Task: estimate the PBE result for half-Heusler NiSbSc (remark: doubtful: it includes the strain energy of another functional's geometry).
Answer: formation energy -0.89 eV atom⁻¹